PBEsol at r²SCAN's lattice run on zinc-blende indium phosphide, O_i, charge 0, C1 but nearly Cs symmetry (remark: the defect has a further local mode, which wasn't calculated) finished: defect bond length d_O-P from a single-k-point calculation in the 64-site supercell = 1.592 Å